compound; space group; case; functional; remark; result
BaMgOPo; No. 186; -; PBEsol; doubtful: two programs disagree under PBEsol; linear birefringence (e-ray index minus o-ray index) -0.248
NbAu4; C2/m; -; BEEF-vdW; -; mean atomic volume 18.2 Å3/atom
HfZrSn2S8; C2/m; -; MACE-MPA-0 (machine-learned potential); -; E_f -0.93 eV atom⁻¹
InGa3S2Se4; P1; -; PBEsol; -; "polycrystalline shear wave velocity 1.966 km/s; Debye temperature ΘD from the average sound velocity 223.4 K"
YSH; No. 194; -; LDA; without LO-TO splitting; highest phonon wavenumber at q = 0 (without LO–TO splitting) 1260 cm-1
Cd2Zn3S3Te2; R3m; -; OFR2; doubtful: it includes the strain energy of another functional's geometry; E_f -0.61 eV atom⁻¹
TiCu2Al; Fm-3m; +1.5% uniaxial strain along [110]; HSE06; -; lowest q = 0 optical phonon frequency ν_opt (minus sign if imaginary) 142.0 cm-1
Ba2TiTaO6; No. 225; -; r2SCAN; -; mean atomic volume 13.3 Å3/atom
SrY3Zn2; No. 123; using the SrCa3Zn2 cell parameters; LDA (VWN); -; computed bandgap energy 0.00 eV
Sc2ZrCo3; No. 123; -; r2SCAN+rVV10; -; "average DOS within approximately ±0.4 eV of the Fermi level 0.399 states/eV per atom; near-EF spin polarization 37.67 %; maximum local spin moment 1.188 μB"
In2GaAsSb2; No. 115; P = 2 GPa; HISS; -; computed lowest direct bandgap 0.766 eV
MgZn3S2Se2; No. 166; -; MACE-MPA-0 (machine-learned potential); without LO-TO splitting; highest phonon wavenumber at q = 0 (without LO–TO splitting) 301 cm-1
Sc2PdRh; No. 123; -; PET-OMAD-S (machine-learned potential); without LO-TO splitting; highest phonon wavenumber at q = 0 (without LO–TO splitting) 283 cm-1
Hg6S5Se; No. 157; -; HSE12; -; computed bandgap energy 0.67 eV
CdNbIr2; No. 123; -; PBEsol; -; mean atomic volume 16.1 Å3/atom
MgLaNi2P2; No. 164; -; LDA; -; average DOS within approximately ±0.2 eV of the Fermi level 0.459 states/eV per atom